Calculated properties

When the reaction Hacac* → acac* + H* on Ru(10-11) (Hacac: acetylacetone (enol), acac: acetylacetonate) is calculated with r2SCAN+rVV10//rev-vdW-DF2 (remark: not checked against measurements), the surface reaction energy ΔE, each adsorbate in its own cell is -1.02 eV.
When NH$_{2}$(ads) → NH(ads) + H(ads) on Mo(110) with a preadsorbed NH density of 7.1 nm⁻² (1.12 nm² cell) is calculated with optB88-vdW//rev-vdW-DF2 (remark: not checked against measurements; the layer rearranges into a higher form than its reference, and a lower one may exist; the layer has a lower arrangement that the search missed; the search may have missed a lower arrangement of the layer), the surface reaction energy ΔE, each adsorbate in its own cell is -0.50 eV.
We ran rev-vdW-DF2 on the surface reaction IrF(ads) + H(ads) → Ir(ads) + HF(ads) on Si-terminated IrSi(011) (b < a < c setting) (remark: this method puts whole depositions too far uphill) and found that its surface reaction energy ΔE, each adsorbate in its own cell is 0.61 eV.
When the dissociation of SiClI$_{2}$* into SiClI* and I* on the Si-terminated TiSi(210) surface (lattice parameters b < c < a) is calculated with optB88-vdW//rev-vdW-DF2 (remark: not checked against measurements), the surface reaction energy ΔE, each adsorbate in its own cell is -0.12 eV.
We ran RPBE//rev-vdW-DF2 on the reaction CH3N(CH3)CHC(CH3)(O)O* → CH3N(CH)CH3* + CH3C(O)O* on Cu(111) (remark: not checked against measurements) and found that its surface reaction energy ΔE, each adsorbate in its own cell is -0.99 eV.
We ran r2SCAN+rVV10//rev-vdW-DF2 on SiH$_{2}$F$_{2}$_ads → SiHF$_{2}$_ads + H_ads on silicon-terminated tetragonal MoSi$_{2}$(112) (remark: not checked against measurements) and found that its surface reaction energy ΔE, each adsorbate in its own cell is -1.17 eV.
We ran rev-vdW-DF2 on AlH(CH$_{3}$)$_{2}$Cl* + Ti(CH$_{3}$)Cl$_{2}$* -> Al(CH$_{3}$)$_{2}$Cl* + TiH(CH$_{3}$)Cl$_{2}$* on γ-TiAl(110) with Al termination (remark: this method puts whole depositions too far uphill; a bond is so stretched that an adsorbate may be little more than its pieces) and found that its surface reaction energy ΔE, each adsorbate in its own cell is -0.48 eV.
We ran r2SCAN+rVV10 on the reaction NH2* + pyrrole → NC4H4* + NH3 on amorphous Si3N4 with 4.3 NH2 and 4.3 NH per nm² (1.16 nm² cell) (remark: not checked against measurements; its edge-sharing tetrahedra may be unusually reactive; one patch of a glass that a learned potential made; the slab has a lower form) and found that its ΔE$_{r}$ for forming the adsorbed products from the non-interacting reactants is -0.55 eV, its overall reaction energy, separated reactants to separated products is -0.33 eV and its by-product desorption energy is 0.22 eV.
We ran r2SCAN+rVV10//rev-vdW-DF2 on the reaction cyclo[C(CH3)(SiI)CHCHCHCH]* → (MeCp)* + SiI* on Si-terminated ZrSi2(021) (axes c < a < b) (remark: not checked against measurements) and found that its surface reaction energy ΔE, each adsorbate in its own cell is -0.80 eV.
When CH$_{3}$C(a) → CH$_{3}$(a) + C(a), TiN(100), N/Ti termination is calculated with optB88-vdW//rev-vdW-DF2 (remark: not checked against measurements), the surface reaction energy ΔE, each adsorbate in its own cell is 0.76 eV.
When the reaction O-H* + HfCl4 → O-HfCl3* + HCl at a full inhibitor layer of bis(dimethylamino)dimethylsilane (bound by SiMe2(NMe2)2 + H* → SiC4H12N* + C2H7N; 2.1 per nm²) on amorphous SiO$_{2}$ with 4.1 OH/nm² (1.45 nm² cell) is calculated with r2SCAN+rVV10 (remark: not checked against measurements; one patch of a glass that a learned potential made; the slab has a lower form), the ΔE$_{r}$ for forming the adsorbed products from the non-interacting reactants is -0.83 eV and the overall reaction energy, separated reactants to separated products is -0.35 eV.
We ran rev-vdW-DF2 on PH$_{2}$* → PH* + H* on Ir(111) (remark: not checked against measurements) and found that its surface reaction energy ΔE, each adsorbate in its own cell is -0.62 eV.
We ran r2SCAN+rVV10//rev-vdW-DF2 on cyclo[CH$_{2}$CH$_{2}$CHCHCH$_{2}$CHCHCH]_ads → cyclo[CCH$_{2}$CH$_{2}$CHCHCH$_{2}$CHCH]_ads + H_ads at the rhodium (211) surface (remark: not checked against measurements; the slab's lower magnetic state isn't used) and found that its surface reaction energy ΔE, each adsorbate in its own cell is -0.32 eV.
We ran rev-vdW-DF2//r2SCAN+rVV10 on the reaction H* + H* → H2(g) (recombinative desorption) at neighbouring atoms of two dimers in one row (Si-H and Si-H) on Si(001)-(2×1), otherwise clean, 1 subsurface Ga atom under the site (2.36 nm² cell) (remark: not checked against measurements; a bare dimer is flat rather than buckled in some state; other bonds change too) and found that its energy of reaction to the separated products is 1.52 eV.
When the reaction SiH2Cl* → SiH2* + Cl* (decomposition of an adsorbed fragment; the group's Cl moves to a surface Si atom that is three or more bonds from its site, and its Si atom bonds to a surface Si atom that is two bonds from its site) at the two atoms of one dimer (Si-SiH2Cl and Si-Cl) on otherwise clean Si(001)-2×1 under +1.5% in-plane strain (2.44 nm² cell) is calculated with r2SCAN+rVV10 (remark: not checked against measurements; a bare dimer is flat rather than buckled in some state; on this stretched face a flat dimer may be lower), the reaction energy to the product at the most stable site found is -0.90 eV.
When the reaction [C2H5O]* + MoCl5 → Cl* + [C2H5O]MoCl4 at a full inhibitor layer of ethanol (bound by EtOH → C2H5O* + ½ H2; 6.7 per nm²) on pristine W(110) (1.48 nm² cell) is calculated with optB88-vdW//r2SCAN+rVV10 (remark: not checked against measurements; other bonds change too; the separated products may be too high), the overall reaction energy, separated reactants to separated products is -0.45 eV.